Calculated properties

rhombohedral YAlO3 (space group R-3c, #167), +1.2% biaxial strain in the (0001) plane; PBEsol (remark: without LO-TO splitting); maximum zone-center phonon frequency (no LO-TO splitting) 740 cm^-1
cubic Be3ZnSe4 (space group P-43m, #215); r2SCAN; volume 18.6 Å³/atom